{"compound": "otherwise H-covered 4H-SiC(0001) with bilayer steps", "system": "reaction SiF4(g) → SiF3* + F* (dissociative adsorption; SiF3 goes to the C atom and F to the Si atom) at an atom of a step's edge and the lower terrace's nearest (bare C and bare Si), 2.62 nm² cell", "method": "r2SCAN+rVV10", "Si-C bond length of the newly formed bond in the product [Å]": 1.87, "F-Si bond length of the newly formed bond in the product [Å]": 1.61}